ZrSn4Se10 (P-3m1), neutral Sn vacancy (site 2 of 2), 45-atom cell by LDA (remark: doubtful: the cell's symmetry or starting geometry may have kept it from a lower structure) -> net spin magnetic moment per cell 0.223 μ_B, maximum atom-resolved spin moment 0.046 μ_B
Zr-Ti-Ag compound ZrTiAg (P4/nmm) by SevenNet-l3i5 (machine-learned potential) -> bulk elastic modulus 114 GPa
Ra2Si (radium silicide) (Fm-3m), Ge_{Si} defect, 1 in 8 by r2SCAN -> unit cell dimension a 8.224 Å, average distance from the dopant site to its 8 nearest neighbors 3.569 Å, relative variation of the volume per atom 0.133 %
Ca3CrN3 (calcium chromium nitride) (Cmcm), (001) facet, 12.5 Å film by LDA (remark: doubtful: it includes the strain energy of another functional's geometry) -> surface energy σ 1.12 J m⁻²
Cu2GeS2Te (Imm2), P substituting for S, 1 in 10 by r2SCAN -> unit cell dimension a 3.915 Å, lattice constant b 11.50 Å, lattice constant c 5.558 Å, average distance from the dopant site to its 4 nearest neighbors 2.248 Å, relative variation of the volume per atom -0.034 %
Mn-Fe-Ni compound MnFe2Ni (P-6m2), (11-20) facet, 4.9 Å film by PBEsol -> density of electronic states g(E) within roughly 0.2 eV on either side of the Fermi level 1.299 states/eV per atom, degree of spin polarisation around E_F -21.86 %
PtV2S6 (C2/m) by rVV10 -> formation energy per atom -0.76 eV per atom
K2Pd3Te4 (potassium palladium telluride) (Fmmm), (001) facet, 20.2 Å film by PBEsol -> surface energy σ 0.09 J m⁻²
C2SeSnTi4 (P-6m2) by PET-OMat-S (machine-learned potential) -> lowest optical phonon frequency at Γ (imaginary shown as negative) 85.25 cm^-1
AtBa2NaO6 (Fm-3m) by PBEsol (remark: doubtful) -> hole effective mass (harmonic mean over directions) 1.552 m_e
Pt-Pd-Ag compound PtPd5Ag4 (P4/mmm) by r2SCAN -> unit cell dimension a 2.803 Å, lattice constant c 20.11 Å
Y2Fe2CSi2 (C2/m) by HSE12 -> density of electronic states g(E) within roughly 0.4 eV on either side of the Fermi level 0.264 states/eV per atom